Calculated properties

Calculations on ordered Sn0.25Si0.75 (space group P3m1) with PBEsol yield a bulk modulus K of 73 GPa.
Calculations on a thin (001)-oriented layer of GeO2 (approx. thickness 9 Å, Se instead of the outermost O) with HSE06 yield a VBM depth below vacuum of 7.07 eV.
Calculations on anatase HfO2(001) surface (space group I41/amd) (thickness t = 13.2 Å) with PBE yield an average nearest-neighbour interatomic distance of 2.068 Å, an extent of the slab's atomic coordinates along the surface normal of 11.61 Å and a minimum distance between any two atoms of 2.061 Å.
With PBE, we obtain for SnPbSi6(11-20) surface (space group R3m) (thickness t = 4.1 Å) a surface energy of 0.64 J m⁻².